melt-quenched amorphous InGaZnO4 (quench rate 270 K/ps), O atom (neighbours Ga at 1.81 Å (which has 4 O), Ga at 1.82 Å (4 O), Zn at 2.00 Å (4 O); 2.37 Å from the defect) at an O vacancy (charge +2; the missing O was bonded to 1 In, 1 Ga and 1 Zn; nearest metals Zn at 2.0 Å, In at 2.3 Å, Ga at 2.5 Å, Zn at 3.1 Å and In at 3.3 Å), spectral broadening 1 eV, measured ZnO peak used as the energy calibration standard | r2SCAN with half a core hole (remark: such values missed their lab check; a learned potential made the glass) | leading-edge position of the O K-edge XAS at σ_abs = 0.25 Mb 532.54 eV | spectral centroid Ec of the oxygen K-edge absorption in the range 528 to 548 eV 539.22 eV | O K-edge XAS peak position (1st of 2 peaks) 536.0 eV | O K-edge absorption peak energy (2nd of 2 peaks) 541.6 eV